Computed values

At the r2SCAN shifted to the HSE06 gap level, La$_5$Si$_2$BO$_{13}$ (Pm) shows a long-wavelength index of refraction of 1.87, an electronic dielectric constant of 3.51, an optical constant n at 589 nm of 1.90, a birefringence in the long-wavelength limit of 0.009, a double refraction for 589 nm light of 0.009 and a ν$_d$ of 51.
At the r2SCAN+rVV10 shifted to the HSE06 gap level, C$_{18}$H$_{15}$NO$_2$ (P-1) shows a long-wavelength index of refraction of 1.84, an electronic dielectric constant of 3.40, an optical constant n at 589 nm of 1.91, a birefringence in the long-wavelength limit of 0.397, a double refraction for 589 nm light of 0.478 and a ν$_d$ of 15.